First-principles data

Crystal, System, Functional, Remark, Fermi contact coupling A_iso of ¹⁷O [MHz], ¹⁷O hyperfine principal value (smallest in magnitude) [MHz], Principal value of A(¹⁷O) with the second-largest magnitude [MHz], Largest-magnitude principal value of the ¹⁷O hyperfine tensor [MHz]
amorphous InGaZnO4 (cooled at 270 K/ps), "O atom (neighbours Zn at 1.89 Å (which has 4 O), Zn at 1.90 Å (4 O), In at 2.06 Å (5 O); 2.43 Å from the defect) at interstitial H (charge 0; as H on metal; nearest metals Zn at 1.8 Å, In at 2.1 Å, In at 2.7 Å, Ga at 3.2 Å and In at 3.5 Å)", LAK on r²SCAN geometries, a learned potential made the glass; the structure isn't a minimum in HSE06; this form is never the stable one in HSE06, -35.9, -13.3, -13.4, -80.9